Computed values

Calculations on Sr2Sn2AsP [P4mm] with r2SCAN+rVV10 yield a CIE 1976 lightness of 71, a CIELAB red-green coordinate a* of -2, a b* coordinate in CIELAB colour space of 12 and a C* (CIELAB color) of 12.

Calculations on Hf$_3$Zr$_2$Pt$_3$ [P6$_3$/mcm] with r2SCAN meta-GGA yield a CIE 1976 lightness of 77, a CIELAB red-green coordinate a* of 2, a b* coordinate in CIELAB colour space of 0.00 and a C* (CIELAB color) of 2.

Calculations on LaAg$_6$Al$_2$ [P4/mmm] with r2SCAN meta-GGA yield a CIE 1976 lightness of 86, a CIELAB red-green coordinate a* of -1, a b* coordinate in CIELAB colour space of 2 and a C* (CIELAB color) of 3.

Calculations on La2Pd3AuZn4 [P-4m2] with r2SCAN meta-GGA yield a CIE 1976 lightness of 81, a CIELAB red-green coordinate a* of -5, a b* coordinate in CIELAB colour space of 9 and a C* (CIELAB color) of 10.

With r2SCAN meta-GGA, we obtain for NiCu$_2$Zn$_6$ [P$\bar{3}$m1] a CIE 1976 lightness of 83, a CIELAB red-green coordinate a* of -4, a b* coordinate in CIELAB colour space of -3 and a C* (CIELAB color) of 5.

With r2SCAN meta-GGA, we obtain for Sr$_2$Ni$_3$PdGe$_4$ [P$\bar{4}$m2] a CIE 1976 lightness of 78, a CIELAB red-green coordinate a* of 1, a b* coordinate in CIELAB colour space of 12 and a C* (CIELAB color) of 12.

With r2SCAN meta-GGA, we obtain for HfPdAl [P-62m] a CIE 1976 lightness of 80, a CIELAB red-green coordinate a* of -1, a b* coordinate in CIELAB colour space of 3 and a C* (CIELAB color) of 3.

Calculations on Hf$_5$In$_3$P [P6$_3$/mcm] with r2SCAN meta-GGA yield a CIE 1976 lightness of 76, a CIELAB red-green coordinate a* of 0.00, a b* coordinate in CIELAB colour space of 4 and a C* (CIELAB color) of 4.

With r2SCAN+rVV10, we obtain for PtIn$_2$Bi$_2$Se$_2$ [C2/m] a CIE 1976 lightness of 75, a CIELAB red-green coordinate a* of -2, a b* coordinate in CIELAB colour space of -3 and a C* (CIELAB color) of 3.

Calculations on TaNi4Cu [F-43m] with r2SCAN meta-GGA yield a CIE 1976 lightness of 80, a CIELAB red-green coordinate a* of 6, a b* coordinate in CIELAB colour space of 3 and a C* (CIELAB color) of 7.

With r2SCAN meta-GGA, we obtain for LaNiCu [C2/m] a CIE 1976 lightness of 79, a CIELAB red-green coordinate a* of 0.00, a b* coordinate in CIELAB colour space of 2 and a C* (CIELAB color) of 2.

Calculations on VRuIrZn [F$\bar{4}$3m] with r2SCAN meta-GGA yield a CIE 1976 lightness of 85, a CIELAB red-green coordinate a* of 1, a b* coordinate in CIELAB colour space of -2 and a C* (CIELAB color) of 2.

With r2SCAN meta-GGA, we obtain for YB$_2$C$_2$ [P4/mbm] a CIE 1976 lightness of 57, a CIELAB red-green coordinate a* of 16, a b* coordinate in CIELAB colour space of 8 and a C* (CIELAB color) of 18.

With r2SCAN meta-GGA, we obtain for In$_5$S$_8$ [F$\bar{4}$3m] a CIE 1976 lightness of 52, a CIELAB red-green coordinate a* of -1, a b* coordinate in CIELAB colour space of -3 and a C* (CIELAB color) of 3.

Calculations on LaScZn$_4$ [P6/mmm] with r2SCAN meta-GGA yield a CIE 1976 lightness of 76, a CIELAB red-green coordinate a* of 0.00, a b* coordinate in CIELAB colour space of -3 and a C* (CIELAB color) of 3.

With r2SCAN meta-GGA, we obtain for LaPd8Ga4 [I4/mmm] a CIE 1976 lightness of 79, a CIELAB red-green coordinate a* of 2, a b* coordinate in CIELAB colour space of 1 and a C* (CIELAB color) of 2.

Calculations on MgAg$_4$Au$_4$ [I4/mmm] with r2SCAN meta-GGA yield a CIE 1976 lightness of 92, a CIELAB red-green coordinate a* of -2, a b* coordinate in CIELAB colour space of 22 and a C* (CIELAB color) of 22.

Calculations on Ca6MgAl [I4/mmm] with r2SCAN meta-GGA yield a CIE 1976 lightness of 82, a CIELAB red-green coordinate a* of 5, a b* coordinate in CIELAB colour space of 11 and a C* (CIELAB color) of 12.

With r2SCAN meta-GGA, we obtain for SrZnGe$_3$ [I4mm] a CIE 1976 lightness of 77, a CIELAB red-green coordinate a* of 1, a b* coordinate in CIELAB colour space of -4 and a C* (CIELAB color) of 4.

Calculations on LaYPt$_4$Ge$_4$ [P4mm] with r2SCAN meta-GGA yield a CIE 1976 lightness of 73, a CIELAB red-green coordinate a* of 8, a b* coordinate in CIELAB colour space of 6 and a C* (CIELAB color) of 10.

Calculations on SrAgAl [P2$_1$/c] with r2SCAN meta-GGA yield a CIE 1976 lightness of 82, a CIELAB red-green coordinate a* of 1, a b* coordinate in CIELAB colour space of 6 and a C* (CIELAB color) of 6.

With r2SCAN meta-GGA, we obtain for HfNbIr$_2$ [P4/mmm] a CIE 1976 lightness of 77, a CIELAB red-green coordinate a* of -2, a b* coordinate in CIELAB colour space of -4 and a C* (CIELAB color) of 5.

Calculations on Hf4CuZn [P4/mmm] with r2SCAN meta-GGA yield a CIE 1976 lightness of 77, a CIELAB red-green coordinate a* of -1, a b* coordinate in CIELAB colour space of -1 and a C* (CIELAB color) of 1.

With r2SCAN meta-GGA, we obtain for YFeSb$_2$ [P4/nmm] a CIE 1976 lightness of 74, a CIELAB red-green coordinate a* of 1, a b* coordinate in CIELAB colour space of 5 and a C* (CIELAB color) of 5.